Calculated properties

With v2-sregTM, we obtain for Zn2V (P6/mmm, hexagonal) (in the VCu2 lattice) a magnetic moment of 0.5 μB/atom.
With r²SCAN, we obtain for Co3Fe2Mn (P4/mmm, tetragonal) ((110) biaxial strain, ε = +2.4%) a magnetic moment of 2.3 μB/atom.